DFT results

## WO3 (P-421m), -2.4% uniaxial strain along [001]
r²SCAN results
remark: doubtful: the cell's symmetry or starting geometry may have kept it from a lower structure
directional harmonic mean hole mass ⟨1/mh*⟩⁻¹: 1.687 m_0
strain energy per atom: 5.907 meV atom⁻¹
tension-positive uniaxial stress: 3.712 GPa

## Fr2NiH4 (I4/mmm)
r2SCAN+rVV10 results
remark: doubtful
directional harmonic mean hole mass ⟨1/mh*⟩⁻¹: 6.809 m_0

## C10H10Cl6IN2P (C2/m)
LDA results
remark: doubtful
directional harmonic mean hole mass ⟨1/mh*⟩⁻¹: 1.954 m_0

## H8 N2 Si2 (P2_1/c), at 2 GPa
r2SCAN+D3(BJ) results
directional harmonic mean hole mass ⟨1/mh*⟩⁻¹: 2.382 m_0

## Hf1 K2 Li2 Te4 (C2/m)
rev-vdW-DF2 results
remark: doubtful
directional harmonic mean hole mass ⟨1/mh*⟩⁻¹: 0.364 m_0

## Cd2 Ga1 Li1 S4 (I-42m)
WC results
directional harmonic mean hole mass ⟨1/mh*⟩⁻¹: 0.456 m_0

## As1 Ga5 N2 P2 (Imm2), +2% uniaxial strain along [010]
PBEsol results
remark: doubtful
directional harmonic mean hole mass ⟨1/mh*⟩⁻¹: 0.139 m_0

## C22H12S2 (P2_1), +4.5% shear strain between [010] and [100]
PBEsol+D3(BJ) results
remark: doubtful: the cells may differ in a second way, such as a distortion that only some of them made, so their differences needn't come from the stated change
directional harmonic mean hole mass ⟨1/mh*⟩⁻¹: 1.572 m_0